Calculated properties

At the transition-state theory on optB88-vdW//r²SCAN+rVV10 level, the reaction O-[C6H15Si]* + Hf(NMe2)4 → O-Hf(NMe2)3* + [C6H15Si]NMe2 (Hf(NMe2)4 = tetrakis(dimethylamido)hafnium) at a full inhibitor layer of butyl(dimethylamino)dimethylsilane (bound by SiMe2(nBu)(NMe2) + H* → SiC6H15* + C2H7N; 2.5 per nm²), less one molecule per cell, on amorphous HfO2 with 6.7 OH per nm² (1.19 nm² cell, gas at 10 Pa) (remark: not checked against measurements; from a constrained structure, not a true saddle; one patch of a glass that a learned potential made; other bonds change too; with estimated vibrations) shows a log10 of the site-normalised net rate (s⁻¹) at 150 °C, parallel reactions not considered of -20.2, a log10 of the site-normalised net rate (s⁻¹) at 250 °C, parallel reactions not considered of -17.6 and a log10 of the site-normalised net rate (s⁻¹) at 350 °C, parallel reactions not considered of -15.9.